DFT-HSE06 predicts that interstitial O in InAl3As4 [P-43m] (an ordered alloy) (remark: a lower state may be missing; this method missed its lab check) has a transition level above valence band (0/-2) of 0.98 eV and a transition level below conduction band (0/-2) of 1.17 eV. rev-vdW-DF2 predicts that the band of the skeletal bend at N bonded to two C, Ru and Ta (mixed with the skeletal bend at Ta bonded to four N and three Ru; the lower in wavenumber of 2 such; 3 modes per cell) at the reacting site after the step Ta(NMe2)5 → Ta(NMe2)4* + NMe2* on clean Ru(0001) surface (cell area 1.0 nm²) (remark: not checked against measurements; the product may have lower forms) has an infrared intensity (per cell, field normal to the surface) of 4.3 km/mol. optB88-vdW on rev-vdW-DF2 geometries predicts that an ordered monolayer of the alkyne C14H26 (R-C≡CH → RCC* + ½ H2, R = dodecyl) on bare Pt(111) (5 molecules per nm², 1 per cell) (remark: this kind of calculation missed its lab check; such changes were mostly too negative; noisy by about 0.05 eV) has a change in work function on coating of -2.26 eV. r²SCAN+rVV10 gives a shorted Hf₀.₅Zr₀.₅O₂-based FeCAP (Pca21 phase, (111) orientation) with Ir(111) electrodes (6 cation planes thick, ordered alloy, fcc Ir strained to fit the film, abrupt single-domain model, polarization counted from cubic fluorite, with 1 O added for each outermost cation at its top interface, polarized toward the top interface, at the interface that the polarization points away from) (remark: not checked against measurements) a distance from the film's outermost cations to the electrode's first plane of 2.97 Å, a buckling of the electrode's first plane of 0.14 Å, a Bader charge of the nearer half of the electrode of 0.97 e/nm², a mean Bader charge of the film's outermost O of -1.21 e and a greatest height of the film's O beyond its outermost cations of 1.03 Å. ωB97M-V/SMD//B3LYP-D4 predicts that hydrolytic cleavage of the gallium–nitrogen bond of the GaN model compound Ga(OH)F(H₂O)-NHGa(OH)₂(H₂O) by H2O in an aqueous medium (hydrolytic cleavage in neat water with 3 additional explicit waters) (remark: this method missed its lab check; includes the metal's uptake of water; the metal may hold too few waters; forms with a further bridge, which can be much lower, were left out) has a Gibbs energy of the reactant complex relative to the separated reactants (25 °C) of -2.6 kJ/mol, a Gibbs energy of the transition state relative to the separated reactants (Ga-N breaks, 25 °C) of 50.9 kJ/mol and a Gibbs energy of the product complex relative to the separated reactants (25 °C) of -15.4 kJ/mol. r²SCAN+rVV10 gives the reaction O-Ta(NMe2)4* → O-Ta(NMe2)2(NMeCH2)* + HNMe2 (hydrogen transfer between ligands; following O-H* + Ta(NMe2)5 → O-Ta(NMe2)4* + HNMe2; the grafted Ta is bonded to one O of the surface) on α-cristobalite SiO₂(101) surface with 4.9 single silanol groups/nm² (1.63 nm² supercell) a highest occupied level of the slab (before the step, relative to vacuum) of -5.08 eV, a lowest unoccupied level of the slab (before the step, relative to vacuum) of -1.26 eV and a change in the cell's outward dipole (at the transition state, from the surface before the step) of -0.16 e Å. r²SCAN-D4//ωB97X-D3(BJ) gives the product complex of the gas-phase abstraction MoCp2Cl2 + H → MoCp2Cl + HCl (2S+1 = 2) (remark: not checked against measurements) an enthalpy at 298 K relative to the separated reactants of -166.7 kJ/mol. transition-state theory on rev-vdW-DF2 with r²SCAN+rVV10's prefactor gives a Na monomer on bare InAs(110) (remark: the same calculation in r2SCAN+rVV10 missed its lab check on barriers) a rate per path of hopping in the second easiest direction (25 °C) of 860 s⁻¹, a rate per path of hopping in the second easiest direction (100 °C) of 72000 s⁻¹, a rate per path of hopping in the second easiest direction (250 °C) of 1.1e+07 s⁻¹ and a rate per path of hopping in the second easiest direction (400 °C) of 1.8e+08 s⁻¹. DD-PBE0 on HSE06 geometries predicts that a Cl_O-Mg_Al pair in α-Al₂O₃ (charge +1, spin 1/2, about C1 symmetry, nucleus: Al with 5 O at 1.77 to 2.02 Å and 1 Cl at 2.26 Å, 2.02 Å from the atom with the most spin) (remark: this charge is never the stable one) has a net spin on the atom (in its Voronoi cell) of -0.006 electrons. PBEsol on HSE06 geometries predicts that a Ti_Zr-Oᵢ pair in baddeleyite (ZrO₂) (charge -1, spin 1/2, about C1 symmetry, nucleus: Zr with 8 O at 2.07 to 2.35 Å, 2.13 Å from the atom with the most spin) (remark: this charge is never the stable one) has a quadrupole coupling eQVzz/h of ⁹¹Zr of 25.2 MHz and a net spin on the atom (in its Voronoi cell) of -0.012 electrons. PBEsol ΔSCF on r²SCAN geometries gives a La_Zr-Y_Zr pair in ordered Hf₀.₅Zr₀.₅O₂ [Pc, monoclinic] (polar orthorhombic phase, Hf and Zr in alternate (001) planes, charge 0, atom: O with 1 O at 1.50 Å, 1 Hf at 2.13 Å, 1 Y at 2.16 Å and 1 La at 2.96 Å, 2.2 Å from the defect) (remark: such values missed their lab check; less sure, as charge may have moved towards the hole) a core-level O 1s binding-energy shift (relative to the same site in the perfect crystal) of 2.52 eV and a core-level O 1s binding-energy shift (relative to the mean over O's sites in the perfect crystal) of 2.30 eV. PBEsol on r²SCAN geometries predicts that Cr on Ti's site in TiAl3 [I4/mmm] (remark: not checked against measurements) has a solution energy (against bulk Cr and bulk Ti) of 1.22 eV.